Calculated properties

1. C₃Hf₈N₄ in C2/m, no. 12: OFR2 density of states within about 0.4 eV of the Fermi energy 0.245 states/eV per atom
2. chromium gallium carbide MAX phase, Na-for-Cr substitution (NaCr), 1/16 substitution: DFT (r2SCAN) (remark: doubtful) density of states within about 0.4 eV of the Fermi energy 0.548 states/eV per atom, spin polarization P close to the Fermi level 37.83 %, total magnetic moment per cell 20.25 μ_B, largest local spin magnetic moment μ_spin 2.317 μ_B
3. Pt5Ag7 in Pm: hybrid DFT (HSE06) density of states within about 0.4 eV of the Fermi energy 0.325 states/eV per atom
4. HfPtTe₈Zr₂ in P3m1, no. 156, neutral Zr vacancy defect (VZr) (site 1 of 2), 36-atom supercell: HSE06+D3(BJ) density of states within about 0.4 eV of the Fermi energy 0.299 states/eV per atom
5. Ca₂Si₃Zn₆ in P31m, no. 157, neutral Si-on-Zn antisite defect (SiZn) (4-fold site), 33-atom supercell: hybrid DFT (HSE06) density of states within about 0.4 eV of the Fermi energy 0.154 states/eV per atom
6. Al₅BaSc₄ in P4/mmm, no. 123, Ga-for-Al substitution (GaAl) (site 3 of 3), 1/20 substitution: DFT (r2SCAN) density of states within about 0.4 eV of the Fermi energy 0.557 states/eV per atom
7. AgMg₁₅Si₈ in Cm, no. 8: r²SCAN+rVV10 density of states within about 0.4 eV of the Fermi energy 0.217 states/eV per atom
8. AuBaP in P6₃/mmc, no. 194: TM density of states within about 0.4 eV of the Fermi energy 0.183 states/eV per atom
9. AlCTi₂ MAX phase, Fe-for-Al substitution (FeAl), 1/8 substitution: DFT (PBEsol) density of states within about 0.4 eV of the Fermi energy 0.551 states/eV per atom, spin polarization P close to the Fermi level -8.59 %, total magnetic moment per cell 2.81 μ_B, largest local spin magnetic moment μ_spin 2.702 μ_B
10. ZrTiCu2Si4 in P4mm, neutral Si vacancy (next to 4 Si, 2 Ti and 2 Zr), 32-atom cell: HSE12s density of states within about 0.4 eV of the Fermi energy 0.349 states/eV per atom
11. β-LiPb in Pm3̄m, no. 221, neutral Li-on-Pb antisite defect (LiPb), 32-atom supercell: MS0 density of states within about 0.4 eV of the Fermi energy 0.343 states/eV per atom
12. BMgNi₃ in Pm3̄m, no. 221: hybrid DFT (HSE06) (remark: doubtful: the average over energy may be far from the value at the Fermi level itself, and can even change the other way) density of states within about 0.4 eV of the Fermi energy 0.453 states/eV per atom
13. Nb2Cr3Fe in R-3m, Ta substituting for Nb, 1 in 8: hybrid DFT (HSE06) density of states within about 0.4 eV of the Fermi energy 0.379 states/eV per atom, spin polarization P close to the Fermi level 19.13 %, total magnetic moment per cell 17.1 μ_B, largest local spin magnetic moment μ_spin 3.043 μ_B
14. AsCSc₃ in Cmcm, no. 63, La-for-Sc substitution (LaSc) (14-fold site), x_La = 8.33%: DFT (r2SCAN) density of states within about 0.4 eV of the Fermi energy 0.733 states/eV per atom
15. V2W3C2N3 in P3m1, S substituting for N (next to 6 W), 1 in 12: DFT (r2SCAN) density of states within about 0.4 eV of the Fermi energy 0.274 states/eV per atom
16. N₄ZnZr₈ in P1̄, no. 2: mTASK density of states within about 0.4 eV of the Fermi energy 0.474 states/eV per atom